First-principles data

When MoH<sub>2</sub>* dissociation to MoH* + H* at the (321) surface of molybdenum is calculated with rev-vdW-DF2, the d<sub>TS</sub>(Mo-H), breaking bond is 2.79 Å, the magnitude of the imaginary frequency at the transition state in the rigid-slab approximation is 295 1/cm, the Q<sub>ads</sub>^TS (Bader, net) is -0.80 e and the ΔZPE‡ (forward) is -0.04 eV. When MoH<sub>2</sub>* dissociation to MoH* and H* on the Mo/N termination of β-Mo<sub>2</sub>N(001) is calculated with rev-vdW-DF2, the d<sub>TS</sub>(Mo-H), breaking bond is 2.93 Å, the magnitude of the imaginary frequency at the transition state in the rigid-slab approximation is 509 1/cm, the Q<sub>ads</sub>^TS (Bader, net) is -0.57 e and the ΔZPE‡ (forward) is -0.09 eV.